{"compound": "FeGe3SeSTe2", "space_group": "Pm, no. 6", "method": "PET-OMat-S (machine-learned potential)", "remark": "not the ground state", "formation energy [eV per atom]": -0.03}
{"compound": "NbIrS", "space_group": "Pmn2_1, no. 31", "method": "DFT (LDA)", "hole mass (harmonic mean over directions) [m_e]": 0.444}
{"compound": "γ-CuBr", "space_group": "F-43m", "system": "+1.6% uniaxial strain along [110]", "method": "DFT-PBE", "calculated smallest direct gap [eV]": 0.516, "experimental value": "unstrained CuBr (zinc blende, F-43m): band gap 3.05 eV (298 K)"}
{"compound": "Au3AgIn", "space_group": "P3m1", "method": "DFT (LDA)", "lowest optical phonon at the zone centre (negative if imaginary) [cm⁻¹]": 58.52}